Computed values

Within LDA, PtPdNi2 (I-4m2) is found to have a density of states N(E) averaged over approximately EF ± 0.2 eV of 1.582 states/eV per atom, a mean Fermi velocity ⟨vF⟩ of 2.455 10⁵ m/s, a spin polarization around the Fermi energy of -61.37 % and a highest spin magnetic moment among all atomic sites of 0.725 Bohr magnetons. Within r2SCAN, LiIrIn2 (Fm-3m, #225) is found to have a density of states N(E) averaged over approximately EF ± 0.2 eV of 0.349 states/eV per atom and a mean Fermi velocity ⟨vF⟩ of 9.374 10⁵ m/s. Pt3PdSi4 (Pm, #6) was studied in PBE, where its density of states N(E) averaged over approximately EF ± 0.2 eV equals 0.242 states/eV per atom. Within PBE, Nd2SbO2 (I4/mmm, #139) (ε_biax = -2% in the (110) plane) (remark: doubtful) is found to have a density of states N(E) averaged over approximately EF ± 0.2 eV of 1.849 states/eV per atom. Ga5N2P2As (R3m, #160) (+2% uniaxial strain parallel to [0001]) was studied in PBE, where its density of states N(E) averaged over approximately EF ± 0.2 eV equals 0.057 states/eV per atom, its strain energy per atom equals 3.631 meV/atom and its uniaxial stress (tension positive) equals 3.393 GPa. PdCoB (Fmmm, #69) was studied in LDA, where its density of states N(E) averaged over approximately EF ± 0.2 eV equals 0.904 states/eV per atom, its spin polarization around the Fermi energy equals -46.96 % and its highest spin magnetic moment among all atomic sites equals 0.932 Bohr magnetons. Within PBE, InSn (Pm-3m, #221) is found to have a density of states N(E) averaged over approximately EF ± 0.2 eV of 0.509 states/eV per atom and a mean Fermi velocity ⟨vF⟩ of 13.39 10⁵ m/s. Within PBEsol, high-temperature hexagonal cesium trichlorocuprate(II) is found to have a density of states N(E) averaged over approximately EF ± 0.2 eV of 0.875 states/eV per atom, a spin polarization around the Fermi energy of -93.78 % and a highest spin magnetic moment among all atomic sites of 0.478 Bohr magnetons. In the lab, CsCuCl3 (phase not stated) shows an ordered moment of 0.58 μB (for Cu, 4.2 K, neutron diffraction).